DFT results

[rev-vdW-DF2//r²SCAN+rVV10] bare TiN(100) slab, reaction RuCpEt(CO)2 → Ru(C5H5)(CO)2* + Et* (RuCpEt(CO)2 = dicarbonyl(cyclopentadienyl)(ethyl)ruthenium), A = 1.16 nm² per cell (remark: not checked against measurements): reaction energy from the separated reactants to the adsorbed products, with the surface annealed = -1.82 eV
[r²SCAN+rVV10] Ru (0001), bare, reaction Hf(NMe2)4 → Hf(NMe2)3* + NMe2* (Hf(NMe2)4 = tetrakis(dimethylamido)hafnium) at a full inhibitor layer of benzenethiol (bound by PhSH → C6H5S* + ½ H2; 1.9 per nm²), A = 1.57 nm² per cell (remark: not checked against measurements; the inhibitors move aside, over an unknown barrier): reaction energy with the products still adsorbed, referenced to the separated reactants = -0.08 eV
[r²SCAN+rVV10] Mo (110), bare, reaction Si(NCO)4 → Si(NCO)3* + NCO* at a full inhibitor layer of (dimethylamino)trimethylsilane (bound by SiMe3(NMe2) → SiC5H14N* + ½ H2; 2.0 per nm²), less one molecule per cell,, A = 1.54 nm² per cell (remark: not checked against measurements): reaction energy with the products still adsorbed, referenced to the separated reactants = -4.91 eV
[optB88-vdW//r²SCAN+rVV10] monoclinic HfO₂(001) (aminated, bridging NH₂: 3.8 nm⁻², bridging OH: 3.8 nm⁻²), reaction N-H* + Ru(tmm)(CO)3 → N-Ru(CO)3(tmm·H)* (Ru(tmm)(CO)3 = tricarbonyl(trimethylenemethane)ruthenium), A = 1.06 nm² per cell (remark: not checked against measurements; the slab has a lower form): reaction energy with the products still adsorbed, referenced to the separated reactants = 0.05 eV
[rev-vdW-DF2//r²SCAN+rVV10] bare W-terminated (0001) WC, reaction Hf(NEtMe)4 → Hf(NEtMe)3* + NEtMe* (Hf(NEtMe)4 = tetrakis(ethylmethylamido)hafnium), A = 0.88 nm² per cell (remark: not checked against measurements): reaction energy with the products still adsorbed, referenced to the separated reactants = -2.86 eV
[rev-vdW-DF2//r²SCAN+rVV10] W (110), bare, reaction C4H12NSi* → CH3* + C3H9NSi* at a full inhibitor layer of bis(dimethylamino)dimethylsilane (bound by SiMe2(NMe2)2 → SiC4H12N* + C2H6N*; 1.3 per nm²), A = 1.48 nm² per cell (remark: r2SCAN+rVV10 missed its lab check on layers' densities and losses; the products may lie far above their lowest places): ΔE_rxn to the adsorbed products = 0.46 eV
[rev-vdW-DF2//r²SCAN+rVV10] α-cristobalite SiO2(101) with 4.9 OCH3 per nm², reaction Mo(CO)6 → Mo(CO)5* + CO, 1.63 nm² cell (remark: not checked against measurements): reaction energy with the products still adsorbed, referenced to the separated reactants = 0.82 eV, reaction energy including product desorption, relative to the separated reactants = 0.87 eV, ΔE_des (gaseous product) = 0.05 eV
[optB88-vdW//r²SCAN+rVV10] wurtzite CoO(0001) with 5.7 bridging OH per nm² (a model of native cobalt oxide), reaction O-H* + Ru(cymene)(chd) → O-Ru(chd)(cymene·H)* (Ru(cymene)(chd) = (1,3-cyclohexadiene)(p-cymene)ruthenium), A = 1.40 nm² per cell (remark: not checked against measurements; this method nearly closes the oxide's gap): reaction energy with the products still adsorbed, referenced to the separated reactants = -0.52 eV